Computed values

r2SCAN meta-GGA gives VNi4Cu3 (I4/mmm) an unsigned quadrupole coupling constant (QCC) of Ni of 9.88 MHz and a highest nuclear quadrupole resonance frequency of nickel of 5.04 MHz.